Computed values

Task: estimate the r2SCAN (VASP, relaxed, arrangements: 3, cutoff ev: 600, force limit: 0.015, mesh: 3) result for the model B (110) Si/SiO₂ interface with S moving along Si³⁺-O-Si⁴⁺ (crossing site 26, Si-O-Si angle 138°).
Answer: migration barrier 0.22 eV